scalar-relativistic r2SCAN predicts that the beryllium–zinc neutral-atom pair in isolation (lowest electronic state found, interaction energy divided by the bare nuclear Coulomb repulsion) (remark: not checked against measurements) has a ratio of the interatomic potential to the unscreened nuclear Coulomb repulsion at 1.4 Å of 0.00467, a ratio of the interatomic potential to the unscreened nuclear Coulomb repulsion at 1.5 Å of 0.00349, a ratio of the interatomic potential to the unscreened nuclear Coulomb repulsion at 1.6 Å of 0.00259, a ratio of the interatomic potential to the unscreened nuclear Coulomb repulsion at 1.8 Å of 0.00145, a ratio of the interatomic potential to the unscreened nuclear Coulomb repulsion at 2 Å of 0.000566 and a ratio of the interatomic potential to the unscreened nuclear Coulomb repulsion at 2.2 Å of 8.83e-05.
scalar-relativistic r2SCAN predicts that the scandium–indium neutral-atom pair in isolation (lowest electronic state found, interaction energy divided by the bare nuclear Coulomb repulsion) (remark: not checked against measurements) has a ratio of the interatomic potential to the unscreened nuclear Coulomb repulsion at 0.3 Å of 0.140, a ratio of the interatomic potential to the unscreened nuclear Coulomb repulsion at 0.35 Å of 0.110, a ratio of the interatomic potential to the unscreened nuclear Coulomb repulsion at 0.4 Å of 0.0884, a ratio of the interatomic potential to the unscreened nuclear Coulomb repulsion at 0.45 Å of 0.0720, a ratio of the interatomic potential to the unscreened nuclear Coulomb repulsion at 0.5 Å of 0.0595 and a ratio of the interatomic potential to the unscreened nuclear Coulomb repulsion at 0.6 Å of 0.0411.
scalar-relativistic r2SCAN predicts that an isolated pair of neutral Sc and Pb atoms (lowest electronic state found, the interaction energy over the bare nuclei's repulsion) (remark: not checked against measurements) has a ratio of the interatomic potential to the unscreened nuclear Coulomb repulsion at 0.3 Å of 0.118, a ratio of the interatomic potential to the unscreened nuclear Coulomb repulsion at 0.35 Å of 0.0922, a ratio of the interatomic potential to the unscreened nuclear Coulomb repulsion at 0.4 Å of 0.0725, a ratio of the interatomic potential to the unscreened nuclear Coulomb repulsion at 0.45 Å of 0.0577, a ratio of the interatomic potential to the unscreened nuclear Coulomb repulsion at 0.5 Å of 0.0468 and a ratio of the interatomic potential to the unscreened nuclear Coulomb repulsion at 0.6 Å of 0.0317.
scalar-relativistic r2SCAN gives the vanadium–silver neutral-atom pair in isolation (lowest electronic state found, interaction energy divided by the bare nuclear Coulomb repulsion) (remark: not checked against measurements) a ratio of the interatomic potential to the unscreened nuclear Coulomb repulsion at 0.25 Å of 0.177, a ratio of the interatomic potential to the unscreened nuclear Coulomb repulsion at 0.3 Å of 0.138, a ratio of the interatomic potential to the unscreened nuclear Coulomb repulsion at 0.35 Å of 0.108, a ratio of the interatomic potential to the unscreened nuclear Coulomb repulsion at 0.4 Å of 0.0865, a ratio of the interatomic potential to the unscreened nuclear Coulomb repulsion at 0.45 Å of 0.0700 and a ratio of the interatomic potential to the unscreened nuclear Coulomb repulsion at 0.5 Å of 0.0575.